Within rev-vdW-DF2, CH3Cl(ads) on the mixed Mo–Si termination of tetragonal MoSi2(110) is found to have a shortest bond from adsorbate Cl to surface Mo of 2.61 Å, a C-H bond length within the adsorbate of 1.09 Å and a C-Cl bond length within the adsorbate of 1.82 Å.